cubic silicon (Si) in Fd-3m, one-dimensional strain normal to (100), laterally clamped; r2SCAN; true tensile stress (at 18% tensile strain): 24.1 GPa; true tensile stress (at 21% tensile strain): 26.6 GPa; true tensile stress (at 24% tensile strain): 28.4 GPa; true tensile stress (at 27% tensile strain): 29.5 GPa; true tensile stress (at 30% tensile strain): 30.0 GPa; true tensile stress (at 33% tensile strain): 30.0 GPa
GaAs in F-43m, ordered alloy with Ge on 1 of 8 Ga sites, neutral Ga7GeAs8 cell of symmetry F-43m, in tension along [111], other stresses relaxed; r2SCAN; true tensile stress (at 15% tensile strain): 11.5 GPa; true tensile stress (at 16.7% tensile strain): 11.7 GPa; true tensile stress (at 17.5% tensile strain): 11.6 GPa; true tensile stress (at 18.8% tensile strain): 11.4 GPa; true tensile stress (at 20% tensile strain): 10.9 GPa
cubic titanium nitride (TiN) in Fm-3m, under [211] uniaxial tensile stress; RPBE; true tensile stress (at 15% tensile strain): 35.4 GPa; true tensile stress (at 17.5% tensile strain): 34.3 GPa
aluminum nitride (AlN) in P6₃mc, ordered alloy formed by replacing 1 out of every 8 Al atoms with Sc, wurtzite, charge-neutral Al₇ScN₈ supercell, space group P3m1, uniaxial tension along [0001], other stress components relaxed; RPBE; true tensile stress (at 14.3% tensile strain): 30.2 GPa; true tensile stress (at 15% tensile strain): 30.0 GPa; true tensile stress (at 15.6% tensile strain): 29.7 GPa
tetragonal iridium oxide (IrO₂) in P4₂/mnm, rutile-type structure, in tension along [100], other stresses relaxed; RPBE; true tensile stress (at 30% tensile strain): 41.0 GPa; true tensile stress (at 32.5% tensile strain): 36.9 GPa
cubic aluminum (Al) in Fm-3m, [111] tensile test at a constant confining pressure of 8 GPa, other stresses relaxed, stress and strain measured from the hydrostatically compressed state; PBEsol; true tensile stress (at 15% tensile strain): 14.8 GPa; true tensile stress (at 17.5% tensile strain): 16.1 GPa
hexagonal gallium nitride (GaN) in P6₃mc, wurtzite, [0001] tension under constant 2 GPa hydrostatic tensile stress, other stress components relaxed, stress and strain relative to the hydrostatic state; PBEsol; true tensile stress (at 13.4% tensile strain): 31.1 GPa; true tensile stress (at 15% tensile strain): 30.5 GPa; true tensile stress (at 17.5% tensile strain): 24.2 GPa
cubic molybdenum (Mo) in Im-3m, one-dimensional strain normal to (110), laterally clamped; r2SCAN; true tensile stress (at 18% tensile strain): 41.8 GPa
cubic nickel monoaluminide (NiAl) in Pm-3m, under [211] uniaxial tensile stress; PBEsol; true tensile stress (at 1% tensile strain): 2.01 GPa; true tensile stress (at 2.5% tensile strain): 4.58 GPa; true tensile stress (at 5% tensile strain): 7.93 GPa; true tensile stress (at 7.5% tensile strain): 10.4 GPa; true tensile stress (at 10% tensile strain): 12.3 GPa; true tensile stress (at 12.5% tensile strain): 13.7 GPa
cubic ruthenium aluminide (RuAl) in Pm-3m, under [110] uniaxial tensile stress; PBEsol (remark: past the first instability in r2SCAN); true tensile stress (at 32.5% tensile strain): 37.1 GPa
monoclinic hafnium oxide (HfO₂) in P2₁/c, baddeleyite lattice, a < b < c, β = 100°, 1D strain perpendicular to the (010) planes, laterally clamped; PBEsol; true tensile stress (at 1.2% tensile strain): 5.01 GPa; true tensile stress (at 3% tensile strain): 11.9 GPa; true tensile stress (at 6% tensile strain): 20.9 GPa; true tensile stress (at 7.5% tensile strain): 23.5 GPa; true tensile stress (at 8.2% tensile strain): 24.2 GPa; true tensile stress (at 9% tensile strain): 24.1 GPa
La2O3 in P-3m1, A-type structure, in tension along [10-10], other stresses relaxed; PBEsol; true tensile stress (at 15% tensile strain): 9.14 GPa; true tensile stress (at 17.5% tensile strain): 10.2 GPa; true tensile stress (at 20% tensile strain): 11.3 GPa; true tensile stress (at 22.5% tensile strain): 12.0 GPa; true tensile stress (at 23.8% tensile strain): 12.1 GPa; true tensile stress (at 25% tensile strain): 12.1 GPa
InP in F-43m, in tension along [111], other stresses relaxed; RPBE; true tensile stress (at 1% tensile strain): 0.95 GPa; true tensile stress (at 2.5% tensile strain): 2.35 GPa; true tensile stress (at 5% tensile strain): 4.54 GPa; true tensile stress (at 7.5% tensile strain): 6.46 GPa; true tensile stress (at 10% tensile strain): 7.99 GPa; true tensile stress (at 12.5% tensile strain): 9.00 GPa
cubic purple plague (AuAl₂) in Fm-3m, cubic fluorite phase, [100] tensile loading, zero lateral and shear stresses; PBEsol (remark: past the first instability in r2SCAN); true tensile stress (at 17.5% tensile strain): 11.8 GPa; true tensile stress (at 20% tensile strain): 13.6 GPa; true tensile stress (at 22.5% tensile strain): 15.2 GPa; true tensile stress (at 25% tensile strain): 16.6 GPa; true tensile stress (at 27.5% tensile strain): 17.9 GPa; true tensile stress (at 30% tensile strain): 19.1 GPa
MoSi2 in I4/mmm, C11b structure, in tension along [101], other stresses relaxed; r2SCAN (remark: past the first instability in r2SCAN); true tensile stress (at 12.5% tensile strain): 36.6 GPa; true tensile stress (at 15% tensile strain): 37.5 GPa; true tensile stress (at 17.5% tensile strain): 36.6 GPa
tetragonal barium titanate (BaTiO₃) in P4mm, tetragonal perovskite structure, in tension along [001], other stresses relaxed; r2SCAN (remark: in r2SCAN the structure is unstable, or nearly so, even before it's strained; the structure may change to another form before the highest stress); true tensile stress (at 12.5% tensile strain): 3.67 GPa; true tensile stress (at 15% tensile strain): 3.72 GPa; true tensile stress (at 17.5% tensile strain): 3.77 GPa; true tensile stress (at 20% tensile strain): 3.99 GPa; true tensile stress (at 22.5% tensile strain): 4.39 GPa; true tensile stress (at 25% tensile strain): 4.92 GPa
hexagonal molybdenum disulfide (MoS₂) in P6₃/mmc, 2H, tensile loading ∥ [2-1-10], uniaxial stress state; r2SCAN+rVV10 (remark: the structure may change to another form before the highest stress); true tensile stress (at 20% tensile strain): 18.3 GPa; true tensile stress (at 22.5% tensile strain): 18.1 GPa; true tensile stress (at 25% tensile strain): 17.5 GPa
cubic boron arsenide (BAs) in F-43m, under [110] uniaxial tensile stress; RPBE; true tensile stress (at 15% tensile strain): 26.2 GPa; true tensile stress (at 17.5% tensile strain): 27.9 GPa; true tensile stress (at 20% tensile strain): 29.1 GPa; true tensile stress (at 22.5% tensile strain): 29.7 GPa; true tensile stress (at 25% tensile strain): 29.7 GPa; true tensile stress (at 27.5% tensile strain): 29.2 GPa
InAs in F-43m, in tension along [110], other stresses relaxed; PBEsol; true tensile stress (at 15% tensile strain): 7.46 GPa; true tensile stress (at 17.5% tensile strain): 8.02 GPa; true tensile stress (at 18.9% tensile strain): 8.06 GPa; true tensile stress (at 20% tensile strain): 8.05 GPa; true tensile stress (at 21.2% tensile strain): 7.85 GPa; true tensile stress (at 22.5% tensile strain): 7.20 GPa
cubic iridium (Ir) in Fm-3m, under [110] uniaxial tensile stress; r2SCAN (remark: past the first instability in r2SCAN); true tensile stress (at 8.8% tensile strain): 30.0 GPa; true tensile stress (at 10% tensile strain): 30.3 GPa; true tensile stress (at 11.2% tensile strain): 29.9 GPa; true tensile stress (at 12.5% tensile strain): 28.5 GPa
cubic tungsten (W) in Im-3m, [100] tensile test at a constant confining pressure of 8 GPa, other stresses relaxed, stress and strain measured from the hydrostatically compressed state; r2SCAN; true tensile stress (at 1% tensile strain): 4.75 GPa; true tensile stress (at 2.5% tensile strain): 11.3 GPa; true tensile stress (at 5% tensile strain): 20.3 GPa; true tensile stress (at 7.5% tensile strain): 27.4 GPa; true tensile stress (at 10% tensile strain): 31.8 GPa; true tensile stress (at 12.5% tensile strain): 33.4 GPa
cubic copper (Cu) in Fm-3m, [100] tensile test at a constant confining pressure of 8 GPa, other stresses relaxed, stress and strain measured from the hydrostatically compressed state; PBEsol; true tensile stress (at 1% tensile strain): 1.06 GPa; true tensile stress (at 2.5% tensile strain): 2.77 GPa; true tensile stress (at 5% tensile strain): 5.96 GPa; true tensile stress (at 7.5% tensile strain): 9.35 GPa
monoclinic gallium oxide (Ga₂O₃) in C2/m, isostructural with β-Ga2O3, a > c > b, 104° between a and c, [001] tensile strain under uniaxial stress conditions; r2SCAN; true tensile stress (at 8.1% tensile strain): 15.0 GPa; true tensile stress (at 8.4% tensile strain): 13.9 GPa; true tensile stress (at 8.8% tensile strain): 12.9 GPa; true tensile stress (at 10% tensile strain): 8.78 GPa
SiO2 in P3121, α-quartz structure, in tension along [0001], other stresses relaxed; PBEsol; true tensile stress (at 10.6% tensile strain): 9.60 GPa; true tensile stress (at 11.2% tensile strain): 10.4 GPa; true tensile stress (at 12.5% tensile strain): 12.2 GPa; true tensile stress (at 15% tensile strain): 15.8 GPa; true tensile stress (at 17.5% tensile strain): 19.7 GPa; true tensile stress (at 20% tensile strain): 24.0 GPa